- Ta8Co [I4/mmm], -3% (001) biaxial strain: PBEsol+DMFT largest paramagnetic-state d-shell local moment at long times 0.224 Bohr magnetons, largest instantaneous d-shell moment m_inst 1.500 Bohr magnetons, m*/m_band 1.056
- Co3Ni3Sn2 [R3m]: PBEsol+DMFT largest paramagnetic-state d-shell local moment at long times 1.759 Bohr magnetons, largest instantaneous d-shell moment m_inst 1.919 Bohr magnetons, m*/m_band 1.991
- TiCo2Al2 [R3m]: PBEsol+DMFT largest paramagnetic-state d-shell local moment at long times 0.384 Bohr magnetons, largest instantaneous d-shell moment m_inst 1.650 Bohr magnetons, m*/m_band 1.580
- V2InO6 [C2/m], +1.5% (001) biaxial strain: PBEsol+DMFT largest paramagnetic-state d-shell local moment at long times 0.453 Bohr magnetons, largest instantaneous d-shell moment m_inst 1.494 Bohr magnetons, m*/m_band 1.723
- NiWP2 [P63/mmc]: PBEsol+DMFT largest paramagnetic-state d-shell local moment at long times 0.028 Bohr magnetons, largest instantaneous d-shell moment m_inst 0.997 Bohr magnetons, m*/m_band 1.084
- Cu2CoSn [F-43m]: PBEsol+DMFT largest paramagnetic-state d-shell local moment at long times 0.369 Bohr magnetons, largest instantaneous d-shell moment m_inst 1.382 Bohr magnetons, m*/m_band 1.541
- CuAg3V4O12 [Immm]: PBEsol+DMFT largest paramagnetic-state d-shell local moment at long times 0.771 Bohr magnetons, largest instantaneous d-shell moment m_inst 1.525 Bohr magnetons, m*/m_band 2.383
- Mn2Al [I4/mmm]: PBEsol+DMFT largest paramagnetic-state d-shell local moment at long times 0.357 Bohr magnetons, largest instantaneous d-shell moment m_inst 2.003 Bohr magnetons, m*/m_band 1.474
- CoAu6Al [P4/mmm]: PBEsol+DMFT (remark: not the ground state) largest paramagnetic-state d-shell local moment at long times 1.853 Bohr magnetons, largest instantaneous d-shell moment m_inst 1.943 Bohr magnetons
- MnPdNi [C2/m], at p = 7.5 GPa: PBEsol+DMFT largest paramagnetic-state d-shell local moment at long times 3.741 Bohr magnetons, largest instantaneous d-shell moment m_inst 3.862 Bohr magnetons
- TiPt2Al4 [R-3m], +1.5% biaxial strain in the (11-20) plane: PBEsol+DMFT largest paramagnetic-state d-shell local moment at long times 0.600 Bohr magnetons, largest instantaneous d-shell moment m_inst 1.744 Bohr magnetons, m*/m_band 1.368
- V4WIn3 [P4/mmm]: PBEsol+DMFT largest paramagnetic-state d-shell local moment at long times 2.146 Bohr magnetons, largest instantaneous d-shell moment m_inst 2.782 Bohr magnetons